MACE-MPA-0 (machine-learned potential) run on CdMn5Se6 in C2/m (remark: not the ground state) finished: K0 = 59 GPa
PET-MAD-S 1.6 (machine-learned potential) run on Ta₃Ti₂C₅ in I4/mmm finished: K0 = 248 GPa
SevenNet-l3i5 (machine-learned potential) run on Sn₂GeSiO₈ in Cmm2 finished: K0 = 198 GPa
PET-OMAD-S (machine-learned potential) run on Ag₃Cu₃Sn₂ in Pm finished: K0 = 100 GPa
EAM (force field) run on PtCu₂Al in Cmmm (remark: doubtful: it relaxed to a cell whose proportions differ from the given one's by over 8%) finished: K0 = 127 GPa
SevenNet-l3i5 (machine-learned potential) run on Cr3Fe3Ge2 in Amm2 finished: K0 = 185 GPa
GFN1-xTB (tight binding) run on WSSe in P-6m2 finished: K0 = 59 GPa
MACE-MPA-0 (machine-learned potential) run on Ca2GeO4 in P21/c finished: K0 = 71 GPa
MACE-MPA-0 (machine-learned potential) run on Ti₃V₃GeSi₂ in P-62m finished: K0 = 144 GPa
SevenNet-l3i5 (machine-learned potential) run on lanthanum monosulphide in Fm-3m, cell parameters taken from LuS finished: K0 = 188 GPa [experimental value: unstrained LaS (fcc, Fm-3m): bulk modulus = 83 GPa]
MACE-MPA-0 (machine-learned potential) run on HfTiNi2Si4 in Pm finished: K0 = 139 GPa
SevenNet-0 (machine-learned potential) run on Fe₂NiCu₂ in Immm finished: K0 = 156 GPa
PET-OMat-S (machine-learned potential) run on FeCo2Ni in Pmmm finished: K0 = 174 GPa
SevenNet-l3i5+D3(BJ) (machine-learned potential) run on In₄TeSe₂S in P3m1 finished: K0 = 23 GPa
PET-OMAD-S (machine-learned potential) run on Y₂Sc₂AlN₅ in R3m finished: K0 = 188 GPa
PET-OMat-S (machine-learned potential) run on RuFe₃Sn₄ in R3 finished: K0 = 81 GPa
MACE-MPA-0 (machine-learned potential) run on TaNb₃CB₃ in R3m finished: K0 = 294 GPa
PBE run on Heusler LiAg₂In in Fm-3m finished: K0 = 61 GPa
PET-OMat-S (machine-learned potential) run on BiRuTi2O6 in R3 finished: K0 = 161 GPa
r2SCAN run on HfWC in P3m1 finished: K0 = 253 GPa
PET-OMAD-S (machine-learned potential) run on HfNb₂Mo₃N₆ in P-6m2, ordered, space group P-6m2, 17% unlike pairs finished: K0 = 306 GPa
PBE run on scandium monoarsenide in Fm-3m, cell parameters taken from ScSb finished: K0 = 32 GPa
MACE-MPA-0 (machine-learned potential) run on rock-salt aluminium arsenide finished: K0 = 82 GPa [experimental value: AlAs (zincblende, F-43m): bulk modulus = 77 GPa]
PET-MAD-S 1.6 (machine-learned potential) run on Ag2CaNI in P4/mmm finished: K0 = 62 GPa